## In-Ga-Zn oxide (amorphous, 4:1:1 metal atomic ratio), In atom (bonded to 6 O; 3.77 Å from the defect) at an O vacancy holding one H (charge -1; as H on metal; the missing O was bonded to 2 In, 1 Ga and 1 Zn; nearest metals Zn at 1.8 Å, In at 1.8 Å, Zn at 2.5 Å, In at 2.7 Å and In at 3.5 Å)
r²SCAN results
remark: not checked against measurements; a learned potential made the glass; it may ionize in a larger cell; metals trap two of the electrons, and in HSE06 such forms are almost never as stable as charge +1; without the cell's charged background, about 0.2 eV higher per unit of positive charge; with the core hole its sign may differ
initial-state In 1s binding-energy shift (relative to its element's mean in the defect-free film): -0.09 eV
initial-state In 1s binding-energy shift (relative to the same atom without the defect): 0.06 eV

## amorphous InGaZnO4 of low density (5.53 g/cm³), In atom (bonded to 6 O; 3.89 Å from the defect) at an O vacancy holding one H (charge -1; as H on metal; the missing O was bonded to 2 In and 1 Zn; nearest metals Zn at 1.7 Å, In at 1.7 Å, In at 2.3 Å, Zn at 3.2 Å and In at 3.3 Å)
r²SCAN results
remark: not checked against measurements; a learned potential made the glass; metals trap two of the electrons, and in HSE06 such forms are almost never as stable as charge +1; without the cell's charged background, about 0.2 eV higher per unit of positive charge; with the core hole its sign may differ
initial-state In 1s binding-energy shift (relative to its element's mean in the defect-free film): -0.45 eV
initial-state In 1s binding-energy shift (relative to the same atom without the defect): -0.05 eV

## amorphous In-Ga-Zn oxide (In:Ga:Zn = 5:1:3), In atom (with a share of the trapped electrons; neighbours O at 2.15, 2.17, 2.19 and 2.36 Å; nearest metal In at 3.11 Å; 3.06 Å from the defect) at interstitial H (charge -1; as a hydroxyl; nearest metals Zn at 2.4 Å, In at 2.6 Å, In at 2.7 Å, In at 2.7 Å and In at 2.8 Å)
r²SCAN results
remark: not checked against measurements; a learned potential made the glass; it may ionize in a larger cell; metals trap two of the electrons, and in HSE06 such forms are almost never as stable as charge +1; without the cell's charged background, about 0.2 eV higher per unit of positive charge; with the core hole its sign may differ
initial-state In 1s binding-energy shift (relative to its element's mean in the defect-free film): 0.21 eV
initial-state In 1s binding-energy shift (relative to the same atom without the defect): 0.48 eV

## amorphous In-Ga-Zn oxide (In:Ga:Zn = 2:1:1), In atom (bonded to 5 O; 3.20 Å from the defect) at interstitial H (charge -1; as H on metal; nearest metals Zn at 1.6 Å, Ga at 1.8 Å, In at 3.0 Å, In at 3.2 Å and Zn at 3.3 Å)
r²SCAN results
remark: not checked against measurements; a learned potential made the glass; usually not the lowest form at this charge; without the cell's charged background, about 0.2 eV higher per unit of positive charge; with the core hole its sign may differ
initial-state In 1s binding-energy shift (relative to its element's mean in the defect-free film): 0.64 eV
initial-state In 1s binding-energy shift (relative to the same atom without the defect): -0.04 eV

## In-Ga-O in the amorphous phase (In:Ga at. ratio 1:1), In atom (bonded to 5 O; to 6 O without the defect; 3.77 Å from the defect) at an O vacancy holding one H (charge -1; as H on metal; the missing O was bonded to 1 In and 2 Ga; nearest metals In at 1.5 Å, Ga at 1.7 Å, Ga at 2.7 Å, Ga at 3.5 Å and In at 3.7 Å)
r²SCAN results
remark: not checked against measurements; a learned potential made the glass; metals trap two of the electrons, and in HSE06 such forms are almost never as stable as charge +1; without the cell's charged background, about 0.2 eV higher per unit of positive charge; with the core hole its sign may differ
initial-state In 1s binding-energy shift (relative to its element's mean in the defect-free film): -0.28 eV
initial-state In 1s binding-energy shift (relative to the same atom without the defect): 0.14 eV

## amorphous In2O3, In atom (neighbours O at 2.12, 2.17, 2.19 and 2.22 Å; H at 1.83 Å; nearest metal In at 3.13 Å; 1.83 Å from the defect) at an O vacancy holding one H (charge +1; as H on metal; the missing O was bonded to 3 In; nearest metals In at 2.1 Å, In at 2.3 Å, In at 3.1 Å, In at 3.7 Å and In at 3.9 Å)
r²SCAN results
remark: not checked against measurements; a learned potential made the glass; includes a lasting rearrangement of the glass; without the cell's charged background, about 0.2 eV higher per unit of positive charge; with the core hole its sign may differ
initial-state In 1s binding-energy shift (relative to its element's mean in the defect-free film): 0.72 eV
initial-state In 1s binding-energy shift (relative to the same atom without the defect): 0.33 eV

## amorphous In-Ga-Zn oxide (In:Ga:Zn = 3:1:1), In atom (bonded to 6 O; to 5 O without the defect; 3.31 Å from the defect) at an O vacancy (charge +2; the missing O was bonded to 3 In and 1 Ga; nearest metals Ga at 2.1 Å, In at 2.5 Å, In at 2.5 Å, In at 2.7 Å and In at 3.3 Å)
r²SCAN results
remark: not checked against measurements; a learned potential made the glass; without the cell's charged background, about 0.2 eV higher per unit of positive charge; with the core hole its sign may differ
initial-state In 1s binding-energy shift (relative to its element's mean in the defect-free film): 0.18 eV
initial-state In 1s binding-energy shift (relative to the same atom without the defect): 0.04 eV

## In-Ga-Zn oxide (amorphous, 1:1:2 metal atomic ratio), In atom (bonded to 6 O; 3.91 Å from the defect) at interstitial H (charge -1; as H on metal; nearest metals In at 1.8 Å, In at 1.9 Å, Zn at 2.2 Å, Zn at 2.9 Å and Zn at 3.2 Å)
r²SCAN results
remark: not checked against measurements; a learned potential made the glass; usually not the lowest form at this charge; includes a lasting rearrangement of the glass; without the cell's charged background, about 0.2 eV higher per unit of positive charge; with the core hole its sign may differ
initial-state In 1s binding-energy shift (relative to its element's mean in the defect-free film): -0.03 eV
initial-state In 1s binding-energy shift (relative to the same atom without the defect): 0.05 eV